compound & system & theory & remark & result \\
\hline
NH$_{2}$-functionalized α-cristobalite SiO$_{2}$(101) with 4.9 groups/nm² & reaction N-H* + Si2Cl6 → N-Si(SiCl3)Cl2* + HCl (first ligand exchange; SiCl3 = trichlorosilyl), 1.63 nm² slab cell & transition-state theory on r2SCAN+rVV10 & this method missed its lab check on barriers; a higher saddle may lie on the way; the products lie above the transition state; the surface is metastable, as it has a lower form & base-10 logarithm of the per-site rate (s⁻¹, per free site) of barrier crossing from the gas at 1 Torr and 300 °C 3.5; base-10 logarithm of the per-site rate (s⁻¹, per free site) of barrier crossing from the gas at 1 Torr and 400 °C 2.8; log10 of the rate constant in s⁻¹ from the adsorbed state at 100 °C 8.9; log10 of the rate constant in s⁻¹ from the adsorbed state at 200 °C 9.7; log10 of the rate constant in s⁻¹ from the adsorbed state at 300 °C 10.3; log10 of the rate constant in s⁻¹ from the adsorbed state at 400 °C 10.6 \\
Si(100)-(2×1)-H with singly H-terminated dimer atoms & reaction Si-H* + SiCl4 → Si-SiCl3* + HCl (ligand exchange on a hydrogen-ended surface), 1.18 nm² slab cell & transition-state theory on ωB97M-V//r2SCAN+rVV10 & not checked against measurements & base-10 logarithm of the per-site rate (s⁻¹, per free site) of barrier crossing from the gas at 1 Torr and 100 °C -22.4; base-10 logarithm of the per-site rate (s⁻¹, per free site) of barrier crossing from the gas at 1 Torr and 200 °C -17.2; base-10 logarithm of the per-site rate (s⁻¹, per free site) of barrier crossing from the gas at 1 Torr and 300 °C -13.8; base-10 logarithm of the per-site rate (s⁻¹, per free site) of barrier crossing from the gas at 1 Torr and 400 °C -11.3; log10 of the rate constant in s⁻¹ from the adsorbed state at 100 °C -16.0; log10 of the rate constant in s⁻¹ from the adsorbed state at 200 °C -9.9 \\